Simulation summary

non-spin-polarized r2SCAN+rVV10//rev-vdW-DF2 in VASP gives the reaction Al(CH3)ClF* → Al(CH3)F* + Cl* on D023-ZrAl3(110) (remark: the same calculation in rev-vdW-DF2 missed its lab check; these minima needn't be the lowest) a forward activation energy from the local minimum immediately preceding the transition state of 0.173 eV and a reverse activation barrier from the local minimum immediately after the transition state of 0.151 eV. G0W0@ωB97X-D3(BJ)//ωB97X-D3(BJ) predicts that gaseous Cu(nacnac)(SMe2) (name: (dimethyl sulfide)(N,N'-dimethyl-2,4-pentanediiminato)copper) (remark: not checked against measurements) has a BE of occupied level 19 (levels counted from the highest, degeneracies grouped) of 14.8 eV, a BE of occupied level 20 (levels counted from the highest, degeneracies grouped) of 15.1 eV, a BE of occupied level 21 (levels counted from the highest, degeneracies grouped) of 15.2 eV, a BE of occupied level 22 (levels counted from the highest, degeneracies grouped) of 15.7 eV, a BE of occupied level 23 (levels counted from the highest, degeneracies grouped) of 15.8 eV and a BE of occupied level 24 (levels counted from the highest, degeneracies grouped) of 16.4 eV.